Simulation summary

[PBEsol on r2SCAN geometries] Sb_Zr in a-ZrB2, mean value over the sites sampled (remark: not checked against measurements; a learned potential made the glass; some hops differ from the host atom's; sites were chosen for an easy hop of the host's atom): solute–vacancy binding energy for an adjacent Zr vacancy (positive = attraction) = 0.41 eV, relative activation energy for vacancy hopping vs Zr (barrier difference less binding) = -1.03 eV
[RPBE] Ge (space group Fd-3m), ordered alloy with Ti on 1 of 16 Ge sites, neutral Ge15Ti cell of symmetry F-43m, in shear on (111) along [11-2], other stresses relaxed: shear component of the Cauchy stress at an imposed shear strain of 18.4% = 3.60 GPa, shear component of the Cauchy stress at an imposed shear strain of 19.7% = 3.67 GPa, shear component of the Cauchy stress at an imposed shear strain of 20.4% = 3.67 GPa, shear component of the Cauchy stress at an imposed shear strain of 20.7% = 3.64 GPa, shear component of the Cauchy stress at an imposed shear strain of 21% = 3.40 GPa
[r2SCAN+rVV10] La-P co-doped m-HfO2 (P21/c), 3.12 cat% La and 3.12 cat% P, fully relaxed, single Hf30LaPO64 SQS: lattice angle β = 98.7 deg, crystal volume per cation-sublattice site = 34.97 Å^3
[HSE06 ΔSCF on r2SCAN+rVV10 geometries] amorphous Al2O3 bearing 7.2 OH groups per square nanometer, N atom (in C12H31MoN4; bonded to H, 2 C and Mo; donating an H bond to O) of reacted Mo(NtBu)2(NMe2)2 (turned into C12H31MoN4 (with H from the slab, on O)), surface concentration Γ = 0.45 nm⁻² (remark: its lab check passed, but had no case like this; one small patch, and a learned potential made the glass; the surface is metastable, as it has a lower form; other products may be lower): N 1s binding energy (referenced to the vacuum level of the adsorbate-free surface, calibrated to one measured line) = 405.18 eV
[detailed balance with unit sticking on rev-vdW-DF2] Cu(iPr-amd) adsorbed on Cu(111), iPr-amd: N,N'-diisopropylacetamidinate (remark: this method missed its lab check on binding energies): log10(k_des/s⁻¹) at 400 °C = -2.4
[RPBE ΔSCF on r2SCAN+rVV10 geometries] bare W(110), C atom (in C11H10Co2O5; bonded to O and Co, and to 4 W of the surface) of the adsorbed product of the step CCTBA → CO* + C11H10Co2O5* (CCTBA dissociates at its Co-C bond), coverage 0.88 per nm² (remark: its lab check passed, but had no case like this; the product may have lower forms): C 1s binding energy (referenced to the Fermi level, calibrated to one measured line) = 284.56 eV
[r²SCAN] rhodium silicide (space group No. 62), P_i diffusion, host Si pushed off its site and replaced by P in the relaxed initial state (remark: not checked against measurements; the lowest interstitial has a host atom off its site, which may take a high barrier to reach; in the undisturbed crystal it would dissolve less, bind to vacancies more strongly and perhaps move faster; one hop wasn't confirmed by a DFT saddle, so a barrier may be higher; reaching this path from the most stable site may cost more): diffusion barrier along [010] without ZPE correction = 1.03 eV, Em along [010] (with ZPE) = 1.02 eV
[GGA-PBEsol] ruthenium metal (space group No. 194), zinc atoms randomly occupying ruthenium lattice sites, concentration of 3.1 per 100 host sites: mass density = 12.5 g/cc, (V − V_perfect)/V_perfect at equal number of lattice sites (uncertainty ≥ 0.5 pp) = 0.0 %
[LAK on r2SCAN geometries] amorphous In-Zn oxide (In:Zn = 1:1), O atom (bonded to 1 In and 3 Zn at 1.96 to 2.13 Å), defect-free, quenched sample 6 (remark: such values missed their lab check; a learned potential made the glass; the sign means little, as η is near 1): ¹⁷O NMR quadrupolar coupling parameter C_Q = -1.97 MHz
[rev-vdW-DF2] O3 on CH2CHCH2/Ir(111) at a precoverage of 2.9 CH2CHCH2/nm², in-plane cell area 1.03 nm² (remark: an adsorbed state may be short-lived; it may split as it lands): closest O(ads)–Ir(surf) contact = 1.99 Å, longest O–O bond in the adsorbed species = 1.48 Å
[r2SCAN+rVV10 with HSE06 band edges] BiSbTe3 (space group No. 10), silicon on the tellurium site (Si_Te), ordered alloy, 2n site with mixed 1 Sb / 2 Bi coordination, mean neighbour distance 3.04 Å (remark: a further charge may be stable; this method missed its lab check): q_max (stable charge states) = 0.00 e, q_min (lowest stable charge state) = -2 e
[ωB97M-V/SMD//B3LYP-D4] third transition state for cleavage of the Si–O bond in the SiO2 cluster model SiF3-OSiH3 by H2F3⁻ in aqueous solution, 3 further explicit waters, etchant at 1 mol/L, associative path; at this point: Si-O breaks: Si-O Wiberg bond order (bond to the leaving group) = 0.04, q_IAO(central Si) = 2.08 e, leaving O atom charge (IAO) = -0.89 e
[r2SCAN+rVV10] one Se atom on free-standing graphene with a two-atom vacancy, in its as-landed position (remark: bonds of the sheet break open): vertical distance from the central plane of the sheet = 0.48 Å, Bader charge on Se = 0.85 e, magnetic moment in the PAW sphere of Se = 0.00 Bohr magnetons, d_min(guest Se–sheet C) = 1.96 Å, largest shift in position of a sheet atom = 0.52 Å, total m_spin = 0.00 Bohr magnetons
[r²SCAN] amorphous ternary oxide containing indium and gallium in a mole ratio of 1 to 2, O atom (bonded to 1 In and 3 Ga; 3.62 Å from the defect) at an O vacancy holding one H (charge -1; as H on metal; the missing O was bonded to 2 Ga; nearest metals Ga at 1.4 Å, Ga at 1.7 Å, Ga at 2.6 Å, In at 2.9 Å and In at 3.5 Å) (remark: not checked against measurements; a learned potential made the glass; metals trap two of the electrons, and in HSE06 such forms are almost never as stable as charge +1; without the cell's charged background, about 0.2 eV higher per unit of positive charge; with the core hole its sign may differ): ΔEB(O 1s, initial state) with respect to the pristine-film O average = 0.55 eV, initial-state contribution to the O 1s binding energy shift, referenced to the same atom with no defect present = -0.16 eV
[HSE] diamond (carbon), zinc on a lattice site (Zn_C), -1 charge state, S = 1/2, near-C3v symmetry: N↑ − N↓ summed over all C atoms = 0.86 electrons, N↑ − N↓ summed over all Zn atoms = 0.13 electrons
[r2SCAN+rVV10] initially bare Mo(100), after adsorbing 2.5 Br per nm², 0.79 nm² cell (remark: from a provisional projection; r2SCAN+rVV10's magnetism here may be an artefact): ICOHP_avg,before of retained Mo–Mo back bonds for surface Mo that ends up bonded to 1 added Br = -2.18 eV, average back-bond ICOHP to Mo after surface modification (unbroken bonds, surface Mo with 1 added Br) = -1.91 eV